According to PBE, an atomically thin sheet of PbSe2Sn (remark: doubtful) has an electron affinity of 3.05 eV.